Simulation summary

According to rev-vdW-DF2, BN_ads on rhodium (211) has a d(B_ads–Rh_surf), shortest of 2.14 Å, a d(N_ads–Rh_surf), shortest of 1.98 Å and a B–N bond distance in the adsorbate of 1.41 Å.